DFT results

Formula  Space group  System  Theory  Remark  Result
In4AlP4As  I-4m2, tetragonal  -  HSE06  doubtful: it includes the strain energy of another functional's geometry  formation energy -0.4 eV/atom
Mo4V5CrCo2  C2/m, monoclinic  -  mBEEF  -  density of states within about 0.4 eV of the Fermi level 1.241 states/eV per atom
EuCoZn3  Pm-3m, cubic  -  PBEsol  -  density 7.208 g/cm³; mean distance to the nearest neighbour 2.460 Å; lattice constant a 4.543 Å; mean distance from the Eu site to its 12 nearest neighbours 3.213 Å
La5Bi4Sb  Immm, orthorhombic  -  MS-PBEl  doubtful: it includes the strain energy of another functional's geometry  formation energy -1.2 eV/atom
SnGe3Se3Te  Pm, monoclinic  -  rev-vdW-DF2  -  volume 26 Å³/atom
ScTaS4  P2/m, monoclinic  biaxial ε_∥ = +2.4%, (100) plane  r²SCAN+D3(BJ)  -  calculated smallest direct gap 0.437 eV
HfZrTaTe6  P3m1, trigonal  -  MACE-MPA-0 (machine-learned potential)  doubtful: it includes the strain energy of another functional's geometry  formation energy -0.7 eV/atom
CdBe3S3Te  R3m, rhombohedral  -  PBEsol  -  shear modulus (Hill average) 36.22 GPa; Young's modulus (Hill average) 93.20 GPa; elastic constant C11 135.0 GPa; elastic constant C12 57.23 GPa; elastic constant C13 38.56 GPa
Ca2CdH6  I4/mmm, tetragonal  -  PBEsol  -  density of states within about 0.2 eV of the Fermi level 0.022 states/eV per atom
FeCuBi2O6  R3, rhombohedral  -  r2SCAN  not the ground state; doubtful  reflectance at 589 nm 27.38 %; refractive index at 589 nm 2.378; extinction coefficient at 589 nm 1.300; refractive index at 193 nm 2.276; extinction coefficient at 193 nm 1.693
In5GaP4Sb2  Cm, monoclinic  -  r²SCAN+D3(BJ)  doubtful: the gap is so narrow that the bands may be crossed or inverted  calculated smallest direct gap 0.144 eV
NiPd7B4  Cm, monoclinic  -2.4% [001] uniaxial strain  r2SCAN  -  density of states within about 0.4 eV of the Fermi level 0.276 states/eV per atom; energy relative to the unstrained cell 4.801 meV/atom; uniaxial stress, positive in tension -5.256 GPa
Au4Ga3Sb3  P3m1, trigonal  -  WC  doubtful: it includes the strain energy of another functional's geometry  formation energy -0.1 eV/atom
tungsten disilicide  Pnma, orthorhombic  biaxial ε_∥ = -0.8%, (001) plane  r²SCAN+rVV10  -  density of states within about 0.4 eV of the Fermi level 0.093 states/eV per atom
AlVCl4I2  C2/m, monoclinic  -  r²SCAN+rVV10  -  magnetic moment 0.2 μB/atom
Cr3Pd7  C2/m, monoclinic  ferromagnetic  OFR2  -  magnetic moment 1.0 μB/atom
Cd6InSb  I4/mmm, tetragonal  -  r2SCAN  -  elastic constant C11 60.68 GPa; elastic constant C12 28.02 GPa; elastic constant C13 38.58 GPa; elastic constant C33 111.7 GPa; elastic constant C44 -4.88 GPa
Li2TlAsS4  I-42m  +1.5% biaxial strain in the (100) plane, other dimensions held  SCAN  -  electron effective mass 0.87 m_e
ordered Hg0.75Zn0.25S  Amm2, orthorhombic  lattice parameters set to Hg3ZnSe4 values  r2SCAN  doubtful: the gap is so narrow that the bands may be crossed or inverted  calculated smallest direct gap 0.102 eV
CrGeO3  Pmma  no spin  rVV10  -  volume 11 Å³/atom
Zr3TiSe8  P-43m  -  PBEsol  -  volume 23 Å³/atom
tetragonal zinc phosphide  -  -2.4% [001] uniaxial strain  PBEsol  -  energy relative to the unstrained cell 2.314 meV/atom; uniaxial stress, positive in tension -1.579 GPa
Ge2SnTe4  C2/m, monoclinic  biaxial ε_∥ = -1.6%, (001) plane  PET-MAD-S 1.6 (machine-learned potential)  -  volume 30 Å³/atom
YCu2AlGa  I4mm, tetragonal  pressurized to 5 GPa  PBEsol  -  volume 16 Å³/atom